Task: estimate the r²SCAN+rVV10 result for a SrYAgSe3(001) slab [#63] (terminated by half a layer of SrAgSe over Se).
Answer: specific surface energy 0.71 J m⁻²

Q: What does r²SCAN give for a CaSc2S3(10-12) slab [#164] (terminated by ScS over CaS)?
A: The specific surface energy is 0.61 J m⁻².